DFT results

Ge, pair made of substitutional Si and substitutional C (Si_Ge–C_Ge), at the measured lattice, charge 0
functional: r²SCAN
remark: such values missed their lab check; one k-point can split like atoms by about 0.3 eV
average change in germanium 2p binding energy from its perfect-crystal value for 3 atoms 2.6 Å from the defect center (initial-state approximation): 0.48 eV
average change in germanium 2p binding energy from its perfect-crystal value for 3 atoms 3.0 Å from the defect center (initial-state approximation): 0.01 eV
average change in germanium 2p binding energy from its perfect-crystal value for 6 atoms 4.0 Å from the defect center (initial-state approximation): 0.03 eV
average change in germanium 2p binding energy from its perfect-crystal value for 2 atoms 4.2 Å from the defect center (initial-state approximation): -0.06 eV
average change in germanium 2p binding energy from its perfect-crystal value for 2 atoms 4.8 Å from the defect center (initial-state approximation): 0.06 eV
average change in germanium 2p binding energy from its perfect-crystal value for 3 atoms 5.1 Å from the defect center (initial-state approximation): 0.07 eV

zinc-blende Si0.5Ge0.5, Hf replacing Si (Hf_Si), an ordered alloy, charge 0
functional: r²SCAN
remark: such values missed their lab check; one k-point can split like atoms by about 0.3 eV
average change in germanium 2p binding energy from its perfect-crystal value for 4 atoms 2.6 Å from the defect center (initial-state approximation): -0.63 eV